First-principles data

amorphous indium gallium oxide with an atomic In:Ga ratio of 1:1, In atom (with a share of the trapped electrons; neighbours O at 2.11, 2.17, 2.17, 2.37 and 2.41 Å; nearest metal In at 2.70 Å; 3.04 Å from the defect) at interstitial H (charge -1; as a hydroxyl; nearest metals In at 2.6 Å, In at 2.7 Å, Ga at 2.8 Å, In at 2.8 Å and In at 3.0 Å); r2SCAN ΔSCF (remark: not checked against measurements; a learned potential made the glass; the structure isn't a minimum in HSE06; metals trap two of the electrons, and in HSE06 such forms are almost never as stable as charge +1; includes a lasting rearrangement of the glass; without the cell's charged background, about 0.2 eV higher per unit of positive charge); core-level In 3d binding-energy shift (relative to its element's mean in the defect-free film): -0.64 eV
amorphous SiO2 with 4.1 OH/nm², bis(ethylcyclopentadienyl)ruthenium adsorbed on a full inhibitor layer of HCOOH (bound by HCOOH + OH* → CHO2* + H2O; 4.1 per nm²), A = 1.45 nm² per cell; optB88-vdW//r2SCAN+rVV10 (remark: not checked against measurements; one patch of a glass that a learned potential made; the slab has a lower form); molecular adsorption energy (negative if bound): -1.06 eV